Simulation summary

With r2SCAN, we obtain for GaAl2N3 (P3m1) (remark: without LO-TO splitting) a highest phonon wavenumber at q = 0 (without LO–TO splitting) of 798 cm⁻¹.
Calculations on Ag₂SnCl₆ (R3̄) with PBEsol (remark: without LO-TO splitting) yield a highest phonon wavenumber at q = 0 (without LO–TO splitting) of 284 cm⁻¹.
Calculations on CdPb2I6 (C2/m) with LDA yield a heat of formation of -0.91 eV/atom.
Calculations on MgSe (magnesium selenide) (R3m) (uniaxially strained by -0.8% along [11̄00]) with PET-MAD-S 1.6+D3(BJ) (machine-learned potential) yield a wavenumber of the lowest-lying optical phonon at the Brillouin zone centre (negative if imaginary) of 48.88 cm⁻¹, a directionally averaged lattice thermal conductivity κ_L at 300 K of 16.80 W/(m·K), a κ_lat ⊥ c at 300 K of 17.86 W/(m·K), a c-axis component of the lattice thermal conductivity tensor at 300 K of 14.68 W/(m·K) and a mean κ_lat of the monoisotopic crystal at T = 300 K of 18.28 W/(m·K).